Task: estimate the DFT-r2SCAN result for a-Al0.59Si0.41O1.1N0.41 (remark: a learned potential made the glass).
Answer: static relative permittivity 7.901

Q: What does r2SCAN+rVV10 give for a-Ge25Te15Se60 (at.%) (remark: a learned potential made the glass)?
A: The static relative permittivity is 11.2.

Task: estimate the DFT-r2SCAN result for a-HfO2–SiO2 (63 mol% HfO2, 37 mol% SiO2) (remark: a learned potential made the glass).
Answer: static relative permittivity 11.704

Task: estimate the DFT-r2SCAN result for a-(Al2O3)0.67(Y2O3)0.17(SiO2)0.113(P2O5)0.047 (remark: a learned potential made the glass).
Answer: static relative permittivity 9.889

Task: estimate the DFT-r2SCAN result for a-Ge36As20Te19Se25 (at.%) (remark: a learned potential made the glass).
Answer: static relative permittivity 18.755

Q: What does DFT-r2SCAN give for a-Se60Ge40 (remark: a learned potential made the glass)?
A: The static relative permittivity is 13.001.

Q: What does DFT-r2SCAN give for a-(B2O3)0.326(ZnO)0.319(Al2O3)0.123(CaO)0.232 (remark: a learned potential made the glass)?
A: The static relative permittivity is 7.815.

Q: What does r2SCAN+rVV10 give for amorphous Ge17Se68Te15 (remark: a learned potential made the glass)?
A: The static relative permittivity is 11.2.